[DFT-PBEsol] Mn6MgSe5Te2 in R3m, no. 160: net magnetic moment μ = 2.1 μB per atom